Calculations on a pair of neutral S and Ru atoms in vacuum (lowest-energy electronic solution found, head-on encounter, energy as ECM) with scalar-relativistic MP2 (remark: not checked against measurements; less sure, as one determinant describes the pair poorly) yield a minimum internuclear distance at a collision energy of 300 eV of 0.785 Å.